Simulation summary

Mg2MoO6Ta (space group P2_1/m, No. 11)
functional: r²SCAN+U
⟨q_Bader⟩(Mg): 1.77 e
⟨q_Bader⟩(Ta): 3.00 e
⟨q_Bader⟩(Mo): 1.98 e
⟨q_Bader⟩(O): -1.42 e

Sr3In2Bi4 (space group Pnnm)
functional: r²SCAN+rVV10
⟨q_Bader⟩(Sr): 1.39 e
⟨q_Bader⟩(In): 0.30 e
⟨q_Bader⟩(Bi): -1.20 e

AlNi9Ti2 (space group P4/mmm, No. 123)
functional: r²SCAN
⟨q_Bader⟩(Ti): 1.45 e
⟨q_Bader⟩(Ni): -0.55 e
⟨q_Bader⟩(Al): 2.02 e

MgZr5Co6 (space group Immm)
functional: r²SCAN
⟨q_Bader⟩(Mg): 1.55 e
⟨q_Bader⟩(Zr): 1.37 e
⟨q_Bader⟩(Co): -1.40 e

NbNiRhRu (space group Pmmm, No. 47)
functional: r²SCAN
⟨q_Bader⟩(Nb): 1.39 e
⟨q_Bader⟩(Ni): -0.23 e
⟨q_Bader⟩(Ru): -0.48 e
⟨q_Bader⟩(Rh): -0.67 e

La2ScAgO (space group P4/mmm)
functional: r²SCAN
⟨q_Bader⟩(La): 1.12 e
⟨q_Bader⟩(Sc): 0.91 e
⟨q_Bader⟩(Ag): -1.64 e
⟨q_Bader⟩(O): -1.51 e

NaO9P3Sr (space group P-1, No. 2)
functional: r²SCAN
⟨q_Bader⟩(Na): 0.90 e
⟨q_Bader⟩(Sr): 1.71 e
⟨q_Bader⟩(P): 3.87 e
⟨q_Bader⟩(O): -1.58 e

BiPd5Se2 (space group I4/mmm, No. 139)
functional: r²SCAN+rVV10
⟨q_Bader⟩(Pd): -0.08 e
⟨q_Bader⟩(Bi): 0.70 e
⟨q_Bader⟩(Se): -0.15 e

CoMn4Ru (space group Cmmm, No. 65)
functional: r²SCAN
⟨q_Bader⟩(Mn): 0.27 e
⟨q_Bader⟩(Co): -0.26 e
⟨q_Bader⟩(Ru): -0.83 e

YInBi2 (space group P4/mmm)
functional: r²SCAN+rVV10
⟨q_Bader⟩(Y): 1.59 e
⟨q_Bader⟩(In): -0.06 e
⟨q_Bader⟩(Bi): -0.76 e

Sr2Pt4Sn3Bi (space group P-4m2)
functional: r²SCAN
⟨q_Bader⟩(Sr): 1.46 e
⟨q_Bader⟩(Pt): -1.20 e
⟨q_Bader⟩(Sn): 0.53 e
⟨q_Bader⟩(Bi): 0.30 e

MgTi2O5 (magnesium dititanate) (space group C2/c, No. 15)
functional: r²SCAN
⟨q_Bader⟩(Mg): 1.77 e
⟨q_Bader⟩(Ti): 2.33 e
⟨q_Bader⟩(O): -1.29 e